{"compound": "anti-CdI2-type dititanium oxide", "system": "for T = 600 K", "method": "r2SCAN", "median MFP of heat-carrying phonons [nm]": 19, "κ-weighted median phonon speed [km s⁻¹]": 4.0, "median phonon scattering time for heat-carrying modes [ps]": 4.5}
{"compound": "orthorhombic MoBa3N4", "space_group": "Pbca", "method": "r2SCAN", "high-frequency relative permittivity": 5.32, "lattice contribution to the permittivity ε_latt": 10.6, "refraction index": 2.31, "birefringence δ": 0.079, "sub-bandgap reflectance": 0.156, "high-frequency polarizability α_∞ [Å³ per formula unit]": 24.3}
{"compound": "ilmenite-type sodium bismuthate", "method": "r2SCAN", "wavenumber of the highest-lying longitudinal polar phonon [cm^-1]": 581}
{"compound": "Sr6Te3SeS2", "space_group": "C2/m", "system": "at 300 K", "method": "r²SCAN+rVV10", "cubic force at classical thermal amplitudes (% of harmonic)": 18, "Γ_4ph as a percentage of Γ_total for heat-carrying phonons": 8, "percentage contribution of tunneling to thermal conductivity": 5}
{"compound": "trigonal Ru2MgO6", "space_group": "P-31m", "system": "for T = 300 K", "method": "r2SCAN", "lattice thermal conductivity along the a axis [W m⁻¹ K⁻¹]": 5.5, "κ_lat (b axis) [W m⁻¹ K⁻¹]": 5.5, "lattice thermal conductivity along the c axis [W m⁻¹ K⁻¹]": 3.5}
{"compound": "rhombohedral TbRbSe2", "space_group": "R-3m", "system": "for T = 600 K", "method": "r²SCAN+rVV10", "lattice thermal conductivity [W m⁻¹ K⁻¹]": 1.6, "lattice thermal conductivity κ_l in the absence of isotopic disorder [W m⁻¹ K⁻¹]": 1.6, "phonon thermal conductivity for a grain size of 100 nm [W m⁻¹ K⁻¹]": 1.4, "lattice thermal diffusivity α_L [mm²/s]": 1.2, "C_V [MJ/(m³ K)]": 1.36, "heat-capacity-weighted phonon–phonon linewidth in per cent of frequency": 2.9}
{"compound": "orthorhombic V2MgO5", "space_group": "Cmcm", "system": "for T = 300 K", "method": "r²SCAN+U", "median MFP of heat-carrying phonons [nm]": 29, "κ-weighted median phonon speed [km s⁻¹]": 3.5, "median phonon scattering time for heat-carrying modes [ps]": 7.0}
{"compound": "triclinic ordered Hf0.75Zr0.25O2", "space_group": "P-1", "system": "for T = 300 K", "method": "r2SCAN", "median MFP of heat-carrying phonons [nm]": 46, "κ-weighted median phonon speed [km s⁻¹]": 3.1, "median phonon scattering time for heat-carrying modes [ps]": 13}
{"compound": "monoclinic KHTeOF4", "space_group": "P2_1", "system": "free holes", "method": "HSE06+SOC", "remark": "The holes are so heavy that they may hop rather than move in bands, which the calculation assumes", "thermoelectric power (TEP) at 600 K with doping of 1e+18 per cubic centimetre [uV/K]": 836, "thermoelectric power (TEP) at 600 K with doping of 1e+19 per cubic centimetre [uV/K]": 638, "thermoelectric power (TEP) at 600 K with doping of 1e+20 per cubic centimetre [uV/K]": 439, "thermoelectric power (TEP) at 600 K with doping of 1e+21 per cubic centimetre [uV/K]": 238}
{"compound": "orthorhombic Ta2Ba5O10", "space_group": "Cmc2_1", "method": "r2SCAN", "distance to the convex hull [meV/atom]": 5, "cohesive energy E_c [eV/atom]": 6.38, "mass density [g/cm³]": 6.88, "formation energy E_f calculated with spin–orbit coupling (SOC) [eV/atom]": -3.171}
{"compound": "Cu2Sc2O5", "space_group": "Pna21", "method": "r2SCAN", "spontaneous polarisation [μC/cm²]": 0.0, "upper-bound estimate of the polarization reversal barrier E_b [meV/atom]": 10.9, "upper bound to the double-well depth of the polar distortion [meV/atom]": 10.9, "energy of the nonpolar reference structure relative to the polar phase [meV/atom]": 10.9}
{"compound": "TiW7", "space_group": "P4/mmm", "method": "r2SCAN", "ħω_p,a [eV]": 6.0, "plasma frequency ω_p along c [eV]": 6.2}